r2SCAN gives a neutral Au-on-Zr antisite (14-fold site) in Zr3AuC (Cmcm) (30-atom cell) a maximum atomic displacement in the host lattice of 0.092 Å. r2SCAN predicts that a neutral native Cu interstitial (Cu(i)) in Au5Ag2Cu (C2/m) (32-atom cell) has a maximum atomic displacement in the host lattice of 1.091 Å. r2SCAN gives a neutral O vacancy (VO) in Ba2CaFeO6 (Fm-3m) (30-atom cell) a maximum atomic displacement in the host lattice of 0.200 Å. r2SCAN gives neutral C in an interstitial position (C(i)) in Pd3Ni5Ge4 (Pm) (24-atom cell) a maximum atomic displacement in the host lattice of 0.331 Å. r2SCAN+rVV10 gives a neutral native Pb interstitial (Pb(i)) in Pb5SnS5Te (Cm) (36-atom cell) a maximum atomic displacement in the host lattice of 1.441 Å. PBEsol predicts that a neutral native C interstitial (C(i)) in CsC (P31m) (36-atom cell) has a maximum atomic displacement in the host lattice of 1.481 Å. r2SCAN predicts that a neutral native I interstitial (I(i)) in Cs2LiCrI6 (P-3m1) (30-atom cell) has a maximum atomic displacement in the host lattice of 2.192 Å. r2SCAN+rVV10 gives a neutral native H interstitial (H(i)) in HPbSeBr (C2/m) (24-atom cell) a maximum atomic displacement in the host lattice of 2.972 Å. r2SCAN gives a neutral native Li interstitial (Li(i)) in Li3RhH4 (Cmcm) (48-atom cell) (remark: doubtful: the result may have an error that comes from the set-up or the analysis) a maximum atomic displacement in the host lattice of 2.592 Å. rVV10 predicts that a neutral native Te interstitial (Te(i)) in MnTe2 (Cmcm) (24-atom cell) has a maximum atomic displacement in the host lattice of 1.960 Å. r2SCAN gives neutral H in an interstitial position (H(i)) in WPtCu (P4/nmm) (54-atom cell) a maximum atomic displacement in the host lattice of 0.065 Å. r2SCAN predicts that a neutral native In interstitial (In(i)) in ordered In0.8Ga0.2N (Imm2) (30-atom cell) has a maximum atomic displacement in the host lattice of 2.271 Å. r2SCAN gives a neutral Ag vacancy in Ag2PdO2 (C2/m) (35-atom cell) a maximum atomic displacement in the host lattice of 0.191 Å. r2SCAN gives neutral B in an interstitial position (B(i)) in La2AgSi2 (P4/mbm) (30-atom cell) a maximum atomic displacement in the host lattice of 0.675 Å. r2SCAN predicts that a neutral Ta vacancy (VTa) (next to 4 Mo, 4 Ta and 6 W) in Ta3W2Mo (Pm) (36-atom cell) has a maximum atomic displacement in the host lattice of 0.146 Å. r2SCAN gives a neutral C interstitial in Pt3Au2 (P-3m1) (35-atom cell) a maximum atomic displacement in the host lattice of 0.073 Å. PBEsol predicts that a neutral native Ac interstitial (Ac(i)) in AcOH (R-3m) (24-atom cell) has a maximum atomic displacement in the host lattice of 0.284 Å. r2SCAN predicts that a neutral Cu interstitial in SrPdPt2O6 (Cmmm) (30-atom cell) has a maximum atomic displacement in the host lattice of 0.902 Å. r2SCAN predicts that neutral O in an interstitial position (O(i)) in Ca5Mg (P4/mmm) (24-atom cell) has a maximum atomic displacement in the host lattice of 0.217 Å. r2SCAN gives neutral Li in an interstitial position (Li(i)) in TlGeSbBr6 (P312) (27-atom cell) a maximum atomic displacement in the host lattice of 0.346 Å. r2SCAN predicts that a neutral La vacancy (VLa) (16-fold site) in La5Ru3Ga2 (I213) (40-atom cell) has a maximum atomic displacement in the host lattice of 0.156 Å. r2SCAN predicts that a neutral native Sc interstitial (Sc(i)) in ScNiSi3 (Cmmm) (50-atom cell) has a maximum atomic displacement in the host lattice of 0.413 Å. r2SCAN predicts that a neutral native Pb interstitial (Pb(i)) in Ba3Ti2PbO9 (P-3m1) (30-atom cell) has a maximum atomic displacement in the host lattice of 0.840 Å. r2SCAN gives neutral B in an interstitial position (B(i)) in Mo5Cr3N8 (Pmm2) (32-atom cell) a maximum atomic displacement in the host lattice of 0.984 Å.